Computed values

| Crystal | System | Method | Remark | Result |
|---|---|---|---|---|
| a-Al₂O₃ with OH coverage of 7.2 nm⁻² | surface O atom (bonded to H and Al, and to Zr of the adsorbate; 0.2 Å above the adsorbate-free surface's top heavy atom) beside reacted Zr(NMe2)4 (turned into C8H25N4Zr (with H from the slab, on O)), adsorbed at a surface density of 0.45 × 10¹⁴ per cm² | r2SCAN ΔSCF on r2SCAN+rVV10 geometries | its lab check passed, but had no case like this; one small patch, and a learned potential made the glass; the surface is metastable, as it has a lower form; other products may be lower | O 1s core ionization energy (relative to the vacuum level of the surface with no adsorbate, calibrated using one experimental peak) 537.09 eV; ΔEB(O 1s) relative to the substrate line 1.06 eV; O 1s BE shift from the substrate line (initial-state part only) 0.44 eV; final-state (screening) contribution to the O 1s binding energy shift from the substrate line 0.62 eV |
| hydroxylated anatase TiO2(001), with 4.7 terminal OH per nm² | surface O atom (bonded to H and Ti, and to Ga of the adsorbate; donating an H bond to O; 0.1 Å below the adsorbate-free surface's top heavy atom) beside the adsorbed product of the step O-H* + GaMe3 → O-GaMe2* + CH4, coverage 0.78 per nm² | r2SCAN ΔSCF on r2SCAN+rVV10 geometries | its lab check passed, but had no case like this; the real surface's full reconstruction is left out; the product may have lower forms | O 1s core ionization energy (relative to the vacuum level of the surface with no adsorbate, calibrated using one experimental peak) 536.78 eV; ΔEB(O 1s) relative to the substrate line 1.13 eV; O 1s BE shift from the substrate line (initial-state part only) 0.15 eV; final-state (screening) contribution to the O 1s binding energy shift from the substrate line 0.98 eV |
| hydroxylated (001) surface of monoclinic HfO₂ with 7.6 bridging OH groups per nm² | O atom (bonded to C, and to 2 Hf of the surface; accepting an H bond from O) of intact adsorbed CO2, adsorbed at a surface density of 0.95 × 10¹⁴ per cm² | HSE06 ΔSCF on r2SCAN+rVV10 geometries | its lab check passed, but had no case like this; a bond of the surface opens | O 1s core ionization energy (relative to the vacuum level of the surface with no adsorbate, calibrated using one experimental peak) 536.86 eV; ΔEB(O 1s) relative to the substrate line 1.55 eV |
| α-cristobalite SiO2(101) with 4.9 single silanols per nm² | O atom (in C4H13N2OV; bonded to H and V; accepting 2 H bonds from O) of the adsorbed product of the step O-V(NMe2)3* + H2O → O-V(NMe2)2(OH)* + HNMe2 (earlier: V(NMe2)4 binds at O-H and loses NMe2 as HNMe2), coverage 0.61 per nm² | r2SCAN ΔSCF on r2SCAN+rVV10 geometries | its lab check passed, but had no case like this; the product may have lower forms | O 1s core ionization energy (relative to the vacuum level of the surface with no adsorbate, calibrated using one experimental peak) 537.82 eV; ΔEB(O 1s) relative to the substrate line -0.15 eV; O 1s BE shift from the substrate line (initial-state part only) 0.22 eV; final-state (screening) contribution to the O 1s binding energy shift from the substrate line -0.37 eV |
| bixbyite Y₂O₃(111) fluorinated to 3.1 bridge-bonded F atoms nm⁻² | surface O atom (bonded to H and 3 Y; 0.5 Å below the adsorbate-free surface's top heavy atom) beside reacted acetic acid (split into C2H3O2 (on Y) and H (on O)), adsorbed at a surface density of 0.52 × 10¹⁴ per cm² | HSE06 ΔSCF on r2SCAN+rVV10 geometries | its lab check passed, but had no case like this; other products may be lower | O 1s core ionization energy (relative to the vacuum level of the surface with no adsorbate, calibrated using one experimental peak) 536.66 eV; ΔEB(O 1s) relative to the substrate line 2.74 eV |
| adsorbate-free Ta(110) | O atom (in CO; bonded to C, and to 2 Ta of the surface) of reacted W(CO)6 (split into C5O5W (on Ta) and CO (on Ta)), adsorbed at a surface density of 0.81 × 10¹⁴ per cm² | PBEsol ΔSCF on r2SCAN+rVV10 geometries | its lab check passed, but had no case like this; other products may be lower | O 1s core-level binding energy relative to EF (calibrated against one experimental peak) 531.87 eV |
| ZnO(0001) (wurtzite, hydroxylated, 5.6 bridging OH/nm²) | surface O atom (bonded to H and Zn, and to Al of the adsorbate; donating an H bond to O; 0.6 Å above the adsorbate-free surface's top heavy atom) beside reacted AlEt3 (split into C4H10Al (on O) and C2H5 (on Zn)), adsorbed at a surface density of 0.92 × 10¹⁴ per cm² | HSE06 ΔSCF on r2SCAN+rVV10 geometries | its lab check passed, but had no case like this; the slab has an unscreened polarization field; the slab's own field lowers the top's lines by roughly 0.2 eV against the substrate's; other products may be lower | O 1s core ionization energy (relative to the vacuum level of the surface with no adsorbate, calibrated using one experimental peak) 534.49 eV; ΔEB(O 1s) relative to the substrate line 1.37 eV |
| amorphous InGaZnO4 with 6.9 OH per nm² | surface O atom (bonded to Zn and Ga, and to Zr of the adsorbate; 0.5 Å below the adsorbate-free surface's top heavy atom) beside the adsorbed product of the step O-Zr(C5H5)(NMe2)2* + H2O → O-Zr(C5H5)(NMe2)(OH)* + HNMe2 (earlier: ZrCp(NMe2)3 binds at O-H and loses NMe2 as HNMe2), coverage 0.86 per nm² | HSE06 ΔSCF on r2SCAN+rVV10 geometries | its lab check passed, but had no case like this; one small patch, and a learned potential made the glass; the surface is metastable, as it has a lower form; the product may have lower forms | O 1s core ionization energy (relative to the vacuum level of the surface with no adsorbate, calibrated using one experimental peak) 534.52 eV; ΔEB(O 1s) relative to the substrate line -0.02 eV |